| Compound | Space group | System | Theory | Remark | Result |
|---|---|---|---|---|---|
| initially bare β-Si3N4(10-10), after adsorbing 4.5 HF per nm² | - | 1.32 nm² cell | r2SCAN+rVV10 | a rebuilt layer, which a real surface needn't reach | Q_Bader (mean, before modification) of surface N that ends up bonded to 1 added H -2.28 e; final-state mean Bader charge of surface nitrogen bonded to 1 added H -2.00 e; initial mean bond distance to back-bonded Si neighbors, intact bonds, for surface N that takes up 1 added H 1.614 Å; mean N–Si back-bond length after modification, intact back bonds of surface N bonded to 1 added H 1.706 Å |
| Mo_Ni substitutional defect in amorphous Ni60Nb40 | - | mean over sites | DFT (r2SCAN) | a learned potential made the glass | net Bader charge of Mo -0.14 e; Bader volume of Mo 16.4 Å3; m_Mo 0.0 μ_B; d_min(Mo–X), X = any neighbouring atom 2.48 Å |
| CaPd5 | P6/mmm | - | LAK | not checked against measurements | ρ₀λ product along a (constant mean free path approximation) 12.7 ×10⁻¹⁶ Ω m²; (ρ₀λ)_c, constant mean free path 6.89 ×10⁻¹⁶ Ω m²; direction-averaged ρ₀λ product (constant mean free path approximation) 9.90 ×10⁻¹⁶ Ω m² |
| Si | - | substitutional manganese, net spin 3 μB at charge 0 and 4 μB at charge -1 | DD-r2SCAN | may be a broken-symmetry spin state | offset ΔQ of the potential energy curve minima for charge states 0 and -1 1.50 amu^½ Å; maximum ionic displacement between the 0 and -1 charge states 0.09 Å |
| L12 ScIr3 | Pm-3m | r2SCAN structure | r2SCAN + Boltzmann transport with a constant mean free path | this method missed its lab check | ordinary Hall coefficient for ωcτ ≪ 1 at 295 K (RH < 0 for electrons) 0.509 ×10⁻¹⁰ m³/C |
| 12-formula-unit anatase TiO2 cell containing 2 Bi_Ti and 1 oxygen vacancy (V_O) | - | lowest arrangement found, stress-free | DFT (PBEsol) | the same calculation in r2SCAN+rVV10 missed its lab check; the rutile cell is partly reconstructed; the rutile cell can't hold a distortion that may lower it; the anatase cell is partly reconstructed; these methods wrongly put other TiO2 phases below rutile | energy difference ΔE relative to the rutile structure -93.5 meV per formula unit |
| pair of neutral Co and Os atoms in vacuum | - | lowest electronic state found, spin-unrestricted | scalar-relativistic MP2 | less sure, as one determinant describes the pair poorly; unlike r2SCAN's | N↑ − N↓ at 1.6 Å separation 1 |
| a-InGaZnO4 (low density, 5.24 g/cc) | - | O atom (bonded to 1 In, 1 Ga and 2 Zn at 1.89 to 2.21 Å), defect-free, quenched sample 1 | LAK on r2SCAN geometries | such values missed their lab check; a learned potential made the glass; the sign means little, as η is near 1 | ¹⁷O quadrupolar coupling constant C_Q 1.57 MHz |